Simulation summary

- isolated slab with 6 metal-atom layers built from bulk P42/nmc HfO2 in the (101) orientation, 3.6 × 3.6 × 5.2 Å cell setting, adsorbate-free, 2 Hf-site Lu dopant(s) and 1 vacant O site(s) per 45 Å² cell, dopants at mid-thickness: one-shot HSE06 on r2SCAN+rVV10 orbitals and geometries (remark: not checked against measurements; includes the doped film's leaving its phase) solution energy (taking up bixbyite Lu2O3 and giving off monoclinic HfO2) -0.593 eV per Lu